crystal; symmetry; system; theory; average distance from each atom to its closest neighbor [Å]; shortest V–X distance (X in the first shell) [Å]; longest V bond length in the first coordination shell [Å]
NbVAu2; P4/mmm, #123; +1.5% biaxial strain in (110), no Poisson relaxation; r2SCAN; 2.792; 2.792; 2.909